Simulation summary

Task: estimate the harmonic transition-state theory on optB88-vdW//rev-vdW-DF2 result for CHCHCCHC* → CHCCHC* + CH* on HfSi(210) (Si-term., b < c < a) (remark: the same calculation in rev-vdW-DF2 missed its lab check on barriers).
Answer: log10(k_f/s⁻¹) at 200 °C -2.2, log10(k_f/s⁻¹) at 300 °C 0.5, log10(k_f/s⁻¹) at 400 °C 2.5 and log10 of the backward rate constant in site⁻¹ s⁻¹ at 300 °C and unit coverages 5.2

Task: estimate the harmonic transition-state theory on r2SCAN+rVV10//rev-vdW-DF2 result for dissociation of adsorbed C2H2 into CHC* and H* on Al-terminated NiAl(100) (remark: the same calculation in rev-vdW-DF2 missed its lab check on barriers).
Answer: log10(k_f/s⁻¹) at 200 °C 0.5, log10(k_f/s⁻¹) at 300 °C 2.7, log10(k_f/s⁻¹) at 400 °C 4.3, log10 of the backward rate constant in site⁻¹ s⁻¹ at 300 °C and unit coverages 5.1 and log₁₀ of the surface reaction probability per collision from the gas phase at 300 °C 0.0

Task: estimate the harmonic transition-state theory on r2SCAN+rVV10//rev-vdW-DF2 result for the reaction Ru(dmpd)2* + H* → Ru(dmpd)* + Hdmpd* on Ru(0001) precovered with 10.1 H per nm² (1.59 nm² cell, Hdmpd: 2,4-dimethyl-1,3-pentadiene, dmpd: 2,4-dimethylpentadienyl) (remark: the same calculation in rev-vdW-DF2 missed its lab check on clean surfaces' barriers; the barrier may be far too high, as the path may not begin at the reactant's lowest pose; the layer rearranges into a higher form than its reference, and a lower one may exist; the search may have missed a lower arrangement of the layer; the path may rise further; a lower path may have been missed; only an estimate, as no saddle converged; may be too fast, as any rise to the separated fragments isn't counted).
Answer: base-10 logarithm of the per-site forward rate constant in s⁻¹ at 200 °C and unit coverages -0.8 and base-10 logarithm of the per-site forward rate constant in s⁻¹ at 300 °C and unit coverages 1.5

Q: What does harmonic transition-state theory on rev-vdW-DF2 give for the reaction Ir(MeCp)(chd)* → Ir(MeCp)* + chd* on Ir(211) precovered with 1.6 (MeCp) per nm² (1.82 nm² cell, chd: 1,3-cyclohexadiene) (remark: this method missed its lab check on clean surfaces' barriers; an adsorbate's ring lies on the surface, and has nearly left its metal; may be too fast, as any rise to the separated fragments isn't counted)?
A: The log10(k_f/s⁻¹) at 200 °C is 0.5, the log10(k_f/s⁻¹) at 300 °C is 2.8 and the log10(k_f/s⁻¹) at 400 °C is 4.5.

Task: estimate the harmonic transition-state theory on rev-vdW-DF2 result for adsorbed CoH(PF3)4 reacting with adsorbed H to give adsorbed Co(PF3)4 plus adsorbed H2 on the Si-terminated (111) surface of CoSi2 precovered with 8.1 H per nm² (lateral cell area: 1.49 nm²) (remark: this method missed its lab check on clean surfaces' barriers; the layer has a lower arrangement that the search missed; may be too fast, as any rise to the separated fragments isn't counted; further bonds break past the saddle).
Answer: base-10 logarithm of the per-site forward rate constant in s⁻¹ at 200 °C and unit coverages 1.6, base-10 logarithm of the per-site forward rate constant in s⁻¹ at 300 °C and unit coverages 3.7 and base-10 logarithm of the per-site forward rate constant in s⁻¹ at 400 °C and unit coverages 5.2

Task: estimate the harmonic transition-state theory on rev-vdW-DF2 result for the reaction Rh(Me-amd)(CO)2* → Rh(Me-amd)(CO)* + CO* on Rh(111) precovered with 15.9 Zn per nm² (1.57 nm² cell, Me-amd: N,N'-dimethylacetamidinate) (remark: this method missed its lab check on clean surfaces' barriers; the barrier may be too high, as the path starts above the reactants' lowest state; may be too fast, as any rise to the separated fragments isn't counted).
Answer: log10(k_f/s⁻¹) at 200 °C 3.8, log10(k_f/s⁻¹) at 300 °C 5.4, log10(k_f/s⁻¹) at 400 °C 6.6 and log₁₀ of the surface reaction probability per collision from the gas phase at 300 °C -2.3

Task: estimate the harmonic transition-state theory on optB88-vdW//rev-vdW-DF2 result for the elementary step Ru(cyclo[C(CH2CH2)CHCHCHCH])* → Ru* + cyclo[C(CH2CH2)CHCHCHCH]* over RuAl(110) with mixed Al/Ru termination (remark: the same calculation in rev-vdW-DF2 missed its lab check on barriers; the saddle has no imaginary mode on a rigid slab; a much lower path may exist; DFT didn't follow the whole path).
Answer: log10(k_f/s⁻¹) at 200 °C -0.8, log10(k_f/s⁻¹) at 300 °C 1.7, log10(k_f/s⁻¹) at 400 °C 3.5 and log10 of the backward rate constant in site⁻¹ s⁻¹ at 300 °C and unit coverages 7.7

Q: What does harmonic transition-state theory on optB88-vdW//rev-vdW-DF2 give for the reaction Al(MeCp)Cl* → AlCl* + (MeCp)* on Al-terminated D023-ZrAl3(110) (remark: the same calculation in rev-vdW-DF2 missed its lab check on barriers)?
A: The log10(k_f/s⁻¹) at 200 °C is 8.2, the log10(k_f/s⁻¹) at 300 °C is 9.0, the log10(k_f/s⁻¹) at 400 °C is 9.5 and the log10 of the backward rate constant in site⁻¹ s⁻¹ at 300 °C and unit coverages is 10.3.